DFT results

As measured, GaAs (zinc-blende, F-43m) has a surface energy of 0.86 J/m² ((110) face). We ran DFT (PBEsol) on the (10-10) surface of wurtzite GaAs [P63mc] (13.8 Å film) and found that its surface energy is 0.59 J/m².

When the (010) surface of orthorhombic tin monosulfide (SnS) [Pnma] (8.0 Å thin film) is calculated with DFT (PBE) (remark: doubtful: it includes the strain energy of another functional's geometry), the surface energy is 0.29 J/m².

We ran DFT (PBEsol) on the (101) surface of tetragonal bismuth oxyselenide (Bi<sub>2</sub>O<sub>2</sub>Se) [I4/mmm] (7.4 Å thin film) and found that its surface energy is 0.48 J/m².

When the tetragonal NiZnAl<sub>4</sub>(100) surface [I422] (12.1 Å thin film) is calculated with DFT-LDA (remark: doubtful: it includes the strain energy of another functional's geometry), the surface energy is 1.36 J/m².

When the orthorhombic W<sub>2</sub>Mo(010) surface [Cmmm] (4.8 Å thin film) is calculated with r2SCAN meta-GGA (remark: doubtful: it includes the strain energy of another functional's geometry), the surface energy is 4.16 J/m².

When the monoclinic ScAl<sub>3</sub>N<sub>4</sub>(010) surface [Cm] (4.8 Å thin film) is calculated with optB88-vdW (remark: doubtful: it includes the strain energy of another functional's geometry), the surface energy is 2.25 J/m².

When the (001) surface of monoclinic lead metagermanate (PbGeO<sub>3</sub>) [C2/m] (20.1 Å thin film) is calculated with DFT (PBEsol), the surface energy is 0.36 J/m².

When the rhombohedral Nb<sub>2</sub>CN(11-20) surface [R-3m] (7.8 Å thin film) is calculated with DFT (PBE) (remark: doubtful: it includes the strain energy of another functional's geometry), the surface energy is 2.63 J/m².

When the (001) surface of Y5Ru2 [C2/c] (10.7 Å film) is calculated with DFT (PBEsol), the surface energy is 1.40 J/m².

We ran r2SCAN meta-GGA on the tetragonal Cd<sub>3</sub>Hg<sub>2</sub>SeTe<sub>4</sub>(100) surface [I-4m2] (7.0 Å thin film) (remark: doubtful: it includes the strain energy of another functional's geometry) and found that its surface energy is 0.26 J/m².

When the monoclinic InGaAs<sub>2</sub>(010) surface [Cm] (10.5 Å thin film) is calculated with DFT (PBE), the surface energy is 0.48 J/m².

When the orthorhombic TaW<sub>3</sub>Si<sub>8</sub>(010) surface [Cmmm] (3.9 Å thin film) is calculated with DFT (PBEsol), the surface energy is 2.57 J/m².

We ran PET-OMat-S (machine-learned potential) on the (001) surface of molybdomenite (lead selenite) (12.8 Å thin film) and found that its surface energy is 0.10 J/m².

In experiments on Co (β (HCP), P63/mmc), the mean surface energy is 2.1 J/m². We ran DFT (PBEsol) on the hcp cobalt(0001) surface [P6<sub>3</sub>/mmc] (13.9 Å thin film) and found that its surface energy is 2.53 J/m².

When the (11-20) surface of rhombohedral sodium yttrium sulfide (NaYS<sub>2</sub>) [R-3m] (6.0 Å thin film) is calculated with optB88-vdW (remark: doubtful: it includes the strain energy of another functional's geometry), the surface energy is 1.11 J/m².

When the orthorhombic CsCNS(100) surface [Pnma] (12.3 Å thin film) is calculated with r2SCAN meta-GGA, the surface energy is 0.14 J/m².

We ran vdW-DF-C09 on the orthorhombic Ni<sub>2</sub>GaBi(100) surface [Pmn2<sub>1</sub>] (4.0 Å thin film) (remark: doubtful: it includes the strain energy of another functional's geometry) and found that its surface energy is 1.55 J/m².

We ran PBE+D3(BJ) on the rhombohedral Cd<sub>5</sub>S<sub>3</sub>SeTe(11-20) surface [R3m] (6.4 Å thin film) (remark: doubtful: it includes the strain energy of another functional's geometry) and found that its surface energy is 0.49 J/m².

When the tetragonal Zr<sub>2</sub>N(100) surface [P4<sub>2</sub>/mnm] (13.4 Å thin film) is calculated with DFT-LDA (remark: doubtful: it includes the strain energy of another functional's geometry), the surface energy is 2.78 J/m².

When the CuPt-ordered GaAlAs<sub>2</sub>(11-20) surface (18.0 Å thin film) is calculated with DFT (PBEsol), the surface energy is 0.77 J/m².

We ran DFT (PBE) on the trigonal GaAl<sub>2</sub>Sb<sub>3</sub>(11-20) surface [P3m1] (6.5 Å thin film) (remark: doubtful: it includes the strain energy of another functional's geometry) and found that its surface energy is 0.53 J/m².

We ran PET-OMAD-S (machine-learned potential) on the monoclinic Sc<sub>3</sub>In<sub>2</sub>N<sub>5</sub>(100) surface [C2/m] (9.3 Å thin film) and found that its surface energy is 2.84 J/m².

When the trigonal In<sub>2</sub>AsP(11-20) surface [P3m1] (4.2 Å thin film) is calculated with MACE-MPA-0 (machine-learned potential), the surface energy is 0.41 J/m².

When the trigonal BeMgO<sub>2</sub>(11-20) surface [P3m1] (6.1 Å thin film) is calculated with DFT-LDA (remark: doubtful: it includes the strain energy of another functional's geometry), the surface energy is 0.85 J/m².

We ran PET-OMat-S (machine-learned potential) on the (110) surface of Zr2PdZn [P4/mmm] (7.1 Å film) and found that its surface energy is 1.40 J/m².

When the orthorhombic RuNi<sub>2</sub>Si<sub>6</sub>(110) surface [Immm] (12.7 Å thin film) is calculated with PET-OMat-S (machine-learned potential), the surface energy is 1.14 J/m².

We ran DFT-LDA on the tetragonal MnFeAl<sub>2</sub>(110) surface [P4/mmm] (8.1 Å thin film) (remark: doubtful: it includes the strain energy of another functional's geometry) and found that its surface energy is 2.48 J/m².

We ran DFT (PBEsol) on the tetragonal CoAl<sub>2</sub>(001) surface [I4/mmm] (16.6 Å thin film) and found that its surface energy is 1.82 J/m².

Measurements on Fe (δ, Im-3m) find a mean surface energy of 2.22 J/m² (high temperature, near melting point). When the (110) surface of bcc Fe [Im-3m] (11.8 Å film) is calculated with MEAM (force field), the surface energy is 2.35 J/m².

When the (110) surface of cubic europium sulfide (EuS) [Fm-3m] (6.1 Å thin film) is calculated with r2SCAN meta-GGA (remark: doubtful: it includes the strain energy of another functional's geometry), the surface energy is 1.05 J/m².

Experiment gives the (110) surface of InP (F-43m) a surface energy of 0.86 J/m² (single crystal, (110) face, indentation bend fracture). When the ZB indium phosphide(110) surface (10.4 Å thin film) is calculated with DFT (PBE), the surface energy is 0.59 J/m².

When the (010) surface of PdNiGe2 [P21/m] (3.5 Å film) is calculated with DFT (PBEsol), the surface energy is 1.28 J/m².